{"formula": "MoNb₂HfO₆", "sg": "R3", "xc": "DFT-r2SCAN", "calculated density [g/cm³]": 7.774, "average nearest-neighbor distance ⟨dNN⟩ [Å]": 2.091, "average Nb-site bond length (6 nearest neighbors) [Å]": 2.144}
{"formula": "P2S", "sg": "P21/m", "xc": "vdW-DF3-opt2", "V/N [Å^3/atom]": 19.5}
{"formula": "ZnAu₂SiS₄", "sg": "I-4", "xc": "DFT-r2SCAN", "ΔHf [eV atom⁻¹]": -0.44}
{"formula": "RaAu2Cl6", "sg": "Immm", "xc": "vdW-DF-cx", "calculated bandgap [eV]": 0.00}